removal of one hydrogen atom from an isolated MoHF4 molecule to leave MoF4
functional: r2SCAN-D4//ωB97X-D3(BJ)
remark: not checked against measurements
D_0: 1.93 eV

α-Al2O3 [R-3c], Ge on Al's site next to interstitial H, charge -2, atom: Ge with 1 H at 1.54 Å and 6 O at 2.04 to 2.56 Å, part of the defect
functional: r2SCAN ΔSCF
remark: such values missed their lab check
Ge 2p binding energy minus that of germanium substituting for aluminum in charge state +1: -4.74 eV
Ge 2p initial-state CLS vs. Ge_Al (q = +1): -4.41 eV
final-state contribution to the Ge 2p core-level shift relative to Ge on the Al site in charge state +1: -0.33 eV

Rh2Si(111) [Pnma, #62], outer planes as cut: Rh/Rh/Si/Si at depths of 0.0/0.2/0.8/1.0 Å, axes: 5.5 × 3.9 × 7.4 Å
functional: optB88-vdW//rev-vdW-DF2
remark: not checked against measurements
specific surface energy (at mid-range chemical potentials): 2.15 J/m2

alpha-quartz SiO2, C_Si-Al_Si complex, spin-1 center in the +1 charge state, symmetry close to C1
functional: DD-PBE0 on HSE06 geometries
net unpaired spin on all aluminum atoms combined: -0.01 electrons
net unpaired spin on all carbon atoms combined: 0.00 electrons
net unpaired spin on all oxygen atoms combined: 2.03 electrons
net unpaired spin on all silicon atoms combined: -0.01 electrons

elementary step cyclo[CH2CH2CH2CH2CH2CH2CH2CH]* → cyclo[CH2CH2CH2CH2CH2CH2CHCH]* + H* on the Ru(0001) surface
functional: harmonic transition-state theory on rev-vdW-DF2
remark: this method missed its lab check on barriers
log₁₀ of the forward rate constant k_f (s⁻¹) at 200 °C: 12.4
log₁₀ of the forward rate constant k_f (s⁻¹) at 300 °C: 12.5
log₁₀ of the forward rate constant k_f (s⁻¹) at 400 °C: 12.7
lg(k_rev/s⁻¹) at 300 °C, site-normalised, unit coverages: 5.3

Al3Ti [I4/mmm], Ni on Ti's site, D022 structure
functional: LAK + defect scattering theory
remark: not checked against measurements
Tr(Δρ_0)/(3c) (c → 0): 43.3 μΩ cm per at.%

clean (111) facet of Cu, reaction Co(CO)3(NO) → Co(CO)3* + NO*, 0.88 nm² surface unit cell
functional: rev-vdW-DF2//r2SCAN+rVV10
remark: r2SCAN+rVV10 missed its lab check on barriers; a structure isn't fully relaxed
activation energy from the adsorbed state: 0.29 eV
transition-state energy relative to the separated reactants: -0.19 eV

TiN [Fm-3m], Fe migration by the vacancy mechanism, on N's site, paired with a vacancy of N, rich limits set by the pure elements or spontaneous vacancies, ignoring other compounds
functional: r²SCAN
remark: this method missed its lab check; diffusion in real samples may be far faster
diffusion activation energy at the equilibrium vacancy concentration under Ti-rich conditions: 2.46 eV
diffusion activation energy at the equilibrium vacancy concentration under N-rich conditions: 4.68 eV

clean (110) facet of Mo, reaction MoO2Cl2 → MoO2Cl* + Cl* at a full inhibitor layer of ethanol (bound by EtOH → C2H5O* + ½ H2; 5.9 per nm²), less one molecule per cell,, 10 Pa gas pressure, 1.54 nm² cell
functional: transition-state theory on r2SCAN+rVV10
remark: not checked against measurements; an unconfirmed saddle; the product can fall back, so it assumes a further step that takes 1 s; the reference layer relaxed to a lower form; with estimated vibrations
log₁₀ of the net reaction rate per surface site (s⁻¹) at 250 °C, side reactions ignored: 0.8
log₁₀ of the net reaction rate per surface site (s⁻¹) at 400 °C, side reactions ignored: 0.6
log₁₀ of the net reaction rate per surface site (s⁻¹) at 550 °C, side reactions ignored: 0.5

bare amorphous HfO2, 1.20 nm² cell
functional: HSE06//r2SCAN+rVV10
remark: one patch of a glass that a learned potential made
valence band maximum of the slab relative to vacuum: -7.76 eV
E_LUMO − E_vac of the slab: -2.43 eV

clean (10-10) face of beta-Si3N4, etch step *NH + HBr(g) → Br (on 1 Si) + *NH-H (HBr splitting its H-Br bond; once the site has reacted with 1 HBr), 1.32 nm² supercell
functional: r2SCAN+rVV10
highest occupied orbital energy of the initial slab on the absolute vacuum scale: -5.23 eV
energy of the lowest unoccupied state of the initial slab, referenced to vacuum: -3.15 eV
Δμ_⊥ per cell (initial surface → TS, outward positive): 0.18 e Å

gas-phase abstraction pathway from B(CH3)3 + H to B(CH2)(CH3)2 + H2
functional: transition-state theory with Eckart tunneling on r2SCAN-D4//ωB97X-D3(BJ)
base-10 logarithm of the limiting high-pressure rate constant k_∞ in cm³ molecule⁻¹ s⁻¹ at 100 °C: -10.3
base-10 logarithm of the limiting high-pressure rate constant k_∞ in cm³ molecule⁻¹ s⁻¹ at 200 °C: -10.2
base-10 logarithm of the limiting high-pressure rate constant k_∞ in cm³ molecule⁻¹ s⁻¹ at 300 °C: -10.1
base-10 logarithm of the limiting high-pressure rate constant k_∞ in cm³ molecule⁻¹ s⁻¹ at 400 °C: -10.0